DFT results

crystal, system, functional, result
reactant complex of the gas-phase reaction Si(CH3)3(N(CH3)2) + Si(NH2)(OSiH3)3 → Si(CH3)3(NH2) + Si(OSiH3)3(N(CH3)2), singlet; second reactant: a molecular model of an amino group on oxide; surface modeled: silicon oxynitride, ωB97X-D3(BJ), Si-N distance (shorter bond that the reaction breaks) 1.69 Å; Si-N Mayer bond order (shorter bond that the reaction breaks) 1.36; Si-N distance (longer bond that the reaction breaks) 1.75 Å; Si-N Mayer bond order (longer bond that the reaction breaks) 0.97; r(Si–N) for the shorter of the bonds formed in the reaction 3.95 Å; bond order from Mayer analysis of the shorter Si–N bond formed on going from reactants to products 0.00
first intermediate in the aqueous cleavage of the Si-N bond of Si(NH2)2F-NHSiH3 (a cluster model of silicon nitride) by acid hydrolysis with H3O⁺, "2 further explicit waters, etchant at 1 mol/L, associative path; at this point: adduct", B3LYP-D4/C-PCM, distance between the central Si and the leaving N 1.713 Å; internuclear separation R(Si–O) of the new bond 1.890 Å; ∠(new ligand–central atom–leaving group) 89 degrees